DFT results

r2SCAN+rVV10 gives Zn_6 cluster on α-cristobalite SiO2(101) with 4.9 single silanols per nm² (no chemical reaction with the support) (remark: this method missed its lab check; the flat form isn't level) a flat-lying to heaped or upright conversion energy of -0.27 eV. RPBE on rescaled r2SCAN geometries predicts that a substrate-free layer, 1.27 nm thick, parallel to the (110) plane of AlTi (No. 123) (Miller indices of the four-atom cell, 9-layer slab, Al-terminated on both sides, 300 K, transport along [001]) (remark: not checked against measurements; a lower magnetic state may have been missed) has a Sharvin conductance per unit width of 8.53 G₀/nm, a ballistic conductance per unit cross-sectional area of 0.516 ×10¹⁵ S/m², an area-normalized ballistic conductance relative to bulk of 0.721 and a conductivity relative to bulk at the same constant relaxation time of 0.596. r²SCAN predicts that an O atom (bonded to 1 In and 3 Zn; 2.59 Å from the defect) at an O vacancy with one H 3.9 Å away (charge -1; as H on metal; the missing O was bonded to 1 In and 3 Zn; the metals nearest to the vacant site are Zn at 1.5 Å, Zn at 1.7 Å, Zn at 1.8 Å, Zn at 2.6 Å and Zn at 2.9 Å) in amorphous In-Zn oxide (In:Zn = 1:3) (remark: not checked against measurements; a learned potential made the glass; metals trap two of the electrons, and in HSE06 such forms are almost never as stable as charge +1; without the cell's charged background, about 0.2 eV higher per unit of positive charge; with the core hole its sign may differ) has an initial-state O 1s core-level binding energy shift relative to the O average in the defect-free film of -0.14 eV and an O 1s binding energy shift in the initial-state approximation, relative to the same atom without the defect of -0.21 eV. HISS gives the complex formed by magnesium at the silicon position and beryllium at the silicon position in 4H-SiC (both defect sites at hexagonal (h) Si positions, net magnetization 2 μB in charge state 0 and 1 μB in charge state -1, with charge state -1 in a metastable structure) (remark: the spin is unsure; such values missed their lab check) a ΔE_rel at q = 0, initial geometry q = -1 of 0.40 eV, a HR factor, q = 0, starting at the q = -1 geometry of 5.9, an accepting-mode phonon energy ħΩ for charge state 0, along the 0/-1 configuration coordinate of 61 meV, a ΔE_rel at q = -1, initial geometry q = 0 of 0.44 eV, a HR factor, q = -1, starting at the q = 0 geometry of 6.1 and an accepting-mode phonon energy ħΩ for charge state -1, along the 0/-1 configuration coordinate of 66 meV. PBEsol ΔSCF on r2SCAN+rVV10 geometries gives a C atom (in C4O4W; bonded to O and W; one of 4 alike) of the adsorbed product of the step W(CO)5* → W(CO)4* + CO* (earlier: W(CO)6 dissociates at its bond to CO) on clean Al(111) surface (adsorbate coverage of 0.91 per nm²) (remark: its lab check passed, but had no case like this; the product may have lower forms) a C 1s binding energy (referenced to the Fermi level, calibrated to one measured line) of 285.96 eV. r²SCAN gives the complex formed by silicon at the hafnium position and fluorine at the oxygen position in ordered Hf0.5Zr0.5O2 (No. 7) (polar orthorhombic phase, Hf and Zr in alternate (001) planes, charge +1, at a 3-fold site of O, C1 symmetry, local vibrational mode: the 3rd highest of 3, mostly of atoms other than the defect's Si and F) a modal KE fraction (O neighbour, 1.64 Å from defect Si) of 0.40, a modal KE fraction (O neighbour, 1.62 Å from defect Si) of 0.29, a modal KE fraction (O neighbour, 1.63 Å from defect Si) of 0.18, a modal KE fraction (O neighbour, 1.71 Å from defect Si) of 0.07 and a mode kinetic energy fraction on the defect Si of 0.02. r²SCAN predicts that an O atom (bonded to 3 In; 3.91 Å from the defect) at an O vacancy holding one H (charge -1; as H on metal; the missing O was bonded to 3 In and 1 Ga; nearest metals In at 1.8 Å, Ga at 1.9 Å, In at 2.4 Å, In at 2.8 Å and In at 3.4 Å) in amorphous oxide with a metal composition of In:Ga:Zn = 10:1:1 (remark: such values missed their lab check; a learned potential made the glass; it may ionize in a larger cell; metals trap two of the electrons, and in HSE06 such forms are almost never as stable as charge +1) has a ¹⁷O NMR quadrupolar coupling parameter C_Q of 5.31 MHz and a ηQ of 0.40. r2SCAN+rVV10 on rev-vdW-DF2 geometries gives an ordered monolayer of the thiol C11H25NS (R-SH → RS* + ½ H2, R = 11-aminoundecyl) on bare Rh(111) surface (remark: this kind of calculation missed its lab check) an energetically most favorable coverage on a per-molecule basis (out of 4.02, 4.6 and 5.36) of 4.02 molecules/nm². DD-r2SCAN + one-dimensional multiphonon theory with HSE06 coupling predicts that aluminum at the titanium position in anatase TiO2 (net magnetization 2 μB (q = +1), 1 μB (q = 0)) (remark: the same atoms are lower as another defect; the host also self-traps holes; from an extrapolated curve; such values missed their lab check badly, and real capture can be far faster) has a direct multiphonon hole capture cross-section at 300 K, charge state 0 of 1.2e-14 cm². r2SCAN+rVV10 predicts that the band of the bend of CH bonded to two C (mixed with the C-C stretch of CH bonded to two C; antisymmetric deformation of CH3 bonded to C; the highest in wavenumber of 7 such; one mode per cell) at the reacting site after the step O-H* + Hf(MeCp)2Me(OMe) → O-Hf(MeCp)2(OMe)* + CH4 on hydroxyl-covered (0001) face of alpha-Al2O3 with 15.3 bridged OH groups/nm² (1.4 nm² supercell) (remark: such values missed their lab check in r2SCAN+rVV10; the product may have lower forms) has a harmonic frequency of 1422 cm-1. r2SCAN on r2SCAN+rVV10 geometries gives an O atom (bonded to C, and to Hf of the surface; O-C 1.19 Å, O-surface Hf 2.32 Å) of intact adsorbed CoCp(CO)2 on clean m-HfO2(-111) (adsorbate coverage of 0.76 per nm²) a Bader atomic charge q(O) in the electronic ground state of -1.27 e, a Bader atomic charge q(O) in the core-hole final state, hole charge counted of -0.77 e and a gain in QTAIM electron population of the adsorbate due to the core hole (exaggerates the charge transfer) of 0.21. r2SCAN on HSE06 geometries predicts that molybdenum at the zirconium position in monoclinic ZrO2 (No. 14) (charge 0, spin 1, about C1 symmetry, nucleus: Zr with 7 O at 2.06 to 2.26 Å, 3.45 Å from the atom with the most spin) (remark: not checked against measurements) has a ⁹¹Zr quadrupole coupling constant CQ of -22.0 MHz. r2SCAN+rVV10//rev-vdW-DF2 gives the reaction Ru(CH2CHCHCH2)(PhEt)* → Ru(CH2CHCCH2)(PhEt)* + H* on Ru(10-15) precovered with 5.9 O per nm² (1.69 nm² cell, PhEt: ethylbenzene) (remark: the same calculation in rev-vdW-DF2 missed its lab check on clean surfaces' barriers; the layer rearranges into a higher form than its reference, and a lower one may exist; the search may have missed a lower arrangement of the layer; it binds differently on the clean surface) a transition-state energy relative to that on the clean surface, both referenced to the gas phase of 1.71 eV. DD-RSH-CAM gives phosphorus at the silicon position in beta-Si3N4 a closest phosphorus–nitrogen distance, charge state -5 of 1.85 angstrom and a P off-site displacement, q = -5 of 2.41 angstrom. rev-vdW-DF2 gives the reaction Hf(NH3)CpCl* → Hf(NH3)(Cp)* + Cl* on Hf/N-terminated HfN(100) (remark: this method puts whole depositions too far uphill) a ΔE of reaction with adsorbates at infinite separation of 0.38 eV. r2SCAN+rVV10 predicts that the antipolar Pbca phase of HfO2 with Sc substituted on 6.25% of the cation sites and 1.56% of the O sites vacant for charge compensation (in-plane lattice fixed to the polar phase's (111) plane at +3% biaxial strain, most stable orientation of this phase, one Hf30Sc2O63 special quasirandom structure) (remark: not checked against measurements) has a short lattice constant of the pseudocubic cell of 5.073 angstrom, a bpc (apc ≤ bpc ≤ cpc) of 5.108 angstrom and a pseudocubic long-axis length of 5.290 angstrom.